| Formula | Symmetry | System | Theory | Remark | Result |
|---|---|---|---|---|---|
| Y2ZnGeN4 | I-4 | - | DFT-HSE06 | - | computed direct gap E_g,dir 3.395 eV |
| Na2HgBr4 | Cmmm | - | DFT-HSE06 | - | computed band gap 2.84 eV |
| In2Al2N3P | Cm | under uniaxial strain of +1.5% in the [001] direction | BEEF-vdW | - | strain-induced change in total energy 1.661 meV per atom; σ_uniaxial (tensile > 0) 2.359 GPa |
| Hf4AuGaN2 | P-6m2 | - | HISS+SOC | - | computed band gap 0.00 eV |
| ScInCdSe3 | Cmcm | - | DFT-HSE06 | doubtful: this method may have relaxed the cell to another structure than the given one | V/N 27.2 Å3/atom |
| In4Ga3AlP8 | P-4m2 | - | DFT-PBEsol | - | minimum optical phonon frequency ω_min at the Γ point (imaginary modes negative) 43.34 1/cm |
| Cs2SrF4 | I4/mmm | at 4 GPa | PET-MAD-S 1.6 (machine-learned potential) | - | V/N 21.8 Å3/atom |
| InBN2 | P-4m2 | - | DFT-HSE06 | - | computed direct gap E_g,dir 1.989 eV |
| Hg2GeSiAs4 | I-4 | - | DFT-PBEsol | - | computed band gap 0.00 eV |
| Mo2RhAl | P4/mmm | - | PET-OMAD-S (machine-learned potential) | - | V/N 14.6 Å3/atom |
| ordered InAs0.25Sb0.75 | Amm2 | - | DFT-PBEsol | - | computed band gap 0.00 eV |
| TiSe2 | Fd-3m | - | DFT-PBEsol | - | incompressibility 49 GPa |
| Be3ZnSe4 | P-43m | - | DFT-PBEsol | - | mean electronic dielectric constant ε_∞ 6.411; n_avg (long-wavelength limit, mean over directions) 2.532; signed birefringence (n_ε − n_ω) 0.000 |
| Li3H2F | Immm | - | PBE0-1/3+SOC | without LO-TO splitting | highest optical phonon frequency at Γ 1051 1/cm |
| Hf2Nb2CN3 | Pmmm | - | rev-vdW-DF2 | - | electronic DOS in a window of about ±0.2 eV centered on the Fermi energy 0.379 states/eV per atom |
| HfMo3N4 | Pm-3m | - | PET-OMat-S (machine-learned potential) | - | longitudinal sound velocity v_l (polycrystalline) 6.782 km/s; transverse acoustic velocity v_T in polycrystalline form 3.288 km/s; Debye temperature from elastic wave velocities 501.6 K |